Computed values

Within r2SCAN with a full core hole, an O atom (neighbours In at 2.06 Å (which has 6 O), In at 2.07 Å (5 O), In at 2.18 Å (6 O)) in a-InGaZnO (In:Ga:Zn = 4:1:1) (quenched, defect-free, sample ID 1, 1 eV broadening applied, energy calibrant: measured ZnO peak) (remark: such values missed their lab check; a learned potential made the glass) is found to have a rising-edge energy at 0.25 Mb in the O K-edge absorption spectrum of 531.05 eV, an O K-edge XAS intensity-weighted average energy (IWAE, 528–548 eV) of 538.29 eV, an O K-edge XANES peak energy (peak 1 of 3) of 533.2 eV, an absorption peak position E_peak at the O K edge (peak 2 of 3) of 537.3 eV and an O K-edge XAS peak energy E_peak (3rd of 3) of 540.3 eV. Within RPBE//r2SCAN+rVV10, the etch reaction Mo(s) + 6 CO(g) → Mo(CO)6(g) of bulk Mo in Im-3m (remark: only r2SCAN+rVV10 has a lab check's verdict) is found to have a net reaction energy per atom removed of -4.54 eV. Co(CO)3 adsorbed on Si-terminated CoSi2(111) precovered with 16.1 Si per nm² (1.12 nm² cell) was studied in optB88-vdW//rev-vdW-DF2 (remark: the same calculation in rev-vdW-DF2 missed its lab check on clean surfaces; an adsorbed state may be short-lived), where its shift in adsorption energy vs. the clean surface (positive if weaker) equals 0.79 eV. Within r2SCAN, the oxygen–hydrogen complex (O_F–H_i) in CaF2 (calcium fluoride) in Fm-3m, cubic (defect charge of 0) is found to have an average net Bader charge of 3 calcium atoms at a distance of 2.3 Å from the defect centre of 1.68 e, an average net Bader charge of 3 fluorine atoms at a distance of 2.5 Å from the defect centre of -0.85 e, a net Bader charge of one calcium atom located 2.9 Å from the centre of the defect of 1.70 e, an average net Bader charge of 3 fluorine atoms at a distance of 3.1 Å from the defect centre of -0.84 e, an average net Bader charge of 3 fluorine atoms at a distance of 3.4 Å from the defect centre of -0.85 e and a net Bader charge of one calcium atom located 4.0 Å from the centre of the defect of 1.69 e. Within rev-vdW-DF2, ZrCl4 adsorbed on bare cubic TaN(100), distorted (coverage 0.65 per nm², intact) (remark: the thin slab distorts; the surface is metastable, as it has a lower form) is found to have a shortest bond from adsorbate Zr to surface N of 2.16 angstrom. A surface O atom (bonded to Si; accepting an H bond from N, accepting an H bond from O; 0.5 Å below the adsorbate-free surface's top heavy atom) beside reacted Hf(NEtMe)4 (turned into C12H34HfN4 (with H2 from the slab, on O)) on α-cristobalite SiO2(101) with 4.9 Q³ silanols/nm² (adsorbate coverage of 0.61 per nm²) was studied in HSE06 ΔSCF on r2SCAN+rVV10 geometries (remark: its lab check passed, but had no case like this; other products may be lower), where its EB(O 1s) (adsorbate-free surface E_vac = 0, calibrated to one experimental line) equals 535.10 eV and its O 1s binding energy shift relative to the substrate peak equals -2.85 eV. A substitutional manganese impurity (MnSi) in Si (silicon) (charge -1, spin 2, about Cs symmetry, nucleus: Si with 3 Si at 2.32 to 2.36 Å and 1 Mn at 2.43 Å, 2.43 Å from the atom with the most spin, mean of 2 alike) was studied in PBEsol on HSE06 geometries (remark: may be spin-contaminated; the isotropic part lacks core polarization), where its A_iso(²⁹Si) equals 20.1 MHz and its anisotropic ²⁹Si hyperfine constant b (A∥ = a + 2b) equals 0.55 MHz. a pair of neutral Ga and Nb atoms in vacuum (lowest-lying state found, unrestricted orbitals) was studied in scalar-relativistic r2SCAN, where its number of excess majority-spin electrons at a distance of 2.2 Å equals 6 and its number of excess majority-spin electrons at a distance of 2.4 Å equals 6. Within CCSD(T)//ωB97X-D3(BJ), the reaction RuOF3(g) → RuOF2(g) + F(g) (remark: not checked against measurements; some of this molecule's thresholds have a large triples correction) is found to have a bond dissociation energy (BDE) at 0 K of 2.88 eV. RuAl (ruthenium aluminide) in Pm-3m, cubic (under uniaxial tension along [100], all other stress components relaxed) was studied in r2SCAN, where its ρv² of the slowest elastic wave at 15% elongation equals 54.2 GPa. the surface reaction CH2C(ads) + O(ads) → CHC(ads) + OH(ads) on Co(0001) was studied in RPBE//rev-vdW-DF2, where its activation energy Ea (reference: reactants adsorbed separately) equals 1.51 eV. Ga/F co-substituted polar orthorhombic ZrO2, Ga at 12.5% of the cation sublattice and F at 6.25% of the anion sublattice (zero external stress, random alloy modelled by one Zr28Ga4O60F4 SQS) was studied in r2SCAN+rVV10, where its F effective coordination number equals 2.5 and its average bond length of F equals 2.203 angstrom.